DFT results

We ran DFT (LDA) on Pb₂AlTaO₆ (Fm3̄m) and found that its calculated band gap is 2.63 eV.
When SrTiBr₆ (R3̄m) is calculated with DD-RSH-CAM, the calculated band gap is 4.52 eV.